| Compound | Space group | Method | Remark | E_f [eV atom⁻¹] |
|---|---|---|---|---|
| Cs₂CAs₂ | I4/mmm | PBEsol | - | 0.14 |
| In₂CaGeCl₆ | R3 | HSE06 | - | -1.31 |
| PtCrRuV | Pmmm | PBEsol | - | -0.24 |
| MnFeHfGe2 | I-4m2 | HSE06 | doubtful | -0.30 |
| Sc₃GeN | Pm3̄m | HSE06 | - | -1.24 |
| Hf2Zr2TiS10 | R3m | r2SCAN | - | -1.40 |
| In4Al3P5As2 | R3m | PET-MAD-S 1.6 (machine-learned potential) | - | -0.48 |
| CuThPO | P4/nmm | r2SCAN | - | -2.21 |
| Ni₂Co₆Ru | Immm | r2SCAN | doubtful: two programs disagree under PBEsol | 0.07 |
| Zr2Si2CGe3 | Cmm2 | HSE06 | doubtful: it includes the strain energy of another functional's geometry | 0.15 |
| Na4Ga4As3P | P1 | PET-OMAD-S (machine-learned potential) | - | -0.38 |
| K2Pd | P6/mmm | PBEsol | - | 0.30 |
| CoCu₂I₄ | Fmm2 | MACE-MPA-0 (machine-learned potential) | - | -0.25 |
| Ru₂InYO₇ | Imma | PBEsol | not the ground state; doubtful | -1.75 |
| Al₃InBN₅ | Cm | PET-OMat-S (machine-learned potential) | - | -0.90 |
| Cu3BiTe4 | P-43m | r2SCAN | - | -0.09 |